## adsorbate-free Mo(110), surface Mo atom (bonded to 10 Mo, and to Al of the adsorbate; level with the adsorbate-free surface's top heavy atom; one of 3 alike) beside the adsorbed product of the step AlMe* → Al* + Me* (earlier: AlMe3 monomer dissociates at its bond to Me, then the fragment gives Me to the face), coverage 0.89 per nm²
r2SCAN+rVV10 results
remark: the product may have lower forms
shortest bond length Mo-Mo: 2.61 Å
longest bond length Mo-Mo: 3.28 Å
bond length Mo-Al (to the adsorbate): 2.56 Å